Within HSE06, Na2HgSiO4 in Pc is found to have a calculated band gap of 3.1 eV. Within r2SCAN, Hf6N in R-3 is found to have a calculated band gap of 0.0 eV.